With r²SCAN, we obtain for Ag2AuGa8 (C2/m) a real dielectric function ε1(633 nm) of -24 and a dielectric loss factor ε″ at 633 nm wavelength of 29. With r²SCAN, we obtain for CaCu9Al4 (I4/mcm) a real dielectric function ε1(633 nm) of -11 and a dielectric loss factor ε″ at 633 nm wavelength of 11. With r²SCAN, we obtain for AlSb2O6 (P321) a real dielectric function ε1(633 nm) of 2.8 and a dielectric loss factor ε″ at 633 nm wavelength of 0.55. With r²SCAN, we obtain for Ti2Pd3Cu4 (C2/m) a real dielectric function ε1(633 nm) of 7.1 and a dielectric loss factor ε″ at 633 nm wavelength of 26.